GaS (gallium(II) sulfide) (R3m), nanosheet, thickness of 2 layers
functional: LDA
cleaving energy: 0.14 J m-2

ordered Sc0.5In0.5N (11-20) (P3m1), thickness t = 5.3 Å
functional: B3LYP+D3(BJ)-ATM
calculated lowest direct band-gap energy E_dir: 2.402 eV

4H(b)-tantalum diselenide, nanosheet, thickness of 4 layers
functional: LDA
density of states N(E) averaged over approximately EF ± 0.2 eV: 0.627 states/eV per atom

LiFeP (P4/nmm), neutral Li vacancy, 24-atom cell, from the pure elements
functional: PBEsol
formation enthalpy: 1.70 eV

BiSbTe3 (C2/m), nanosheet, 1L
functional: PBE+D3(BJ)
conduction-band effective mass: 0.10 m₀

hcp Y (P63/mmc), (0001) surface, 16.7 Å film
functional: PBEsol
surface energy per unit area: 1.10 J m-2

Ge2STe (Cm)
functional: LDA
lattice constant a: 7.011 Å
b lattice parameter: 3.945 Å
length of lattice vector c: 6.743 Å

FeCoSi4 (R-3m), neutral vacant Fe site (Va_Fe), 24 atoms per supercell, pure elements as reference
functional: r2SCAN
remark: doubtful: it includes the strain energy of another functional's geometry
formation enthalpy: 0.98 eV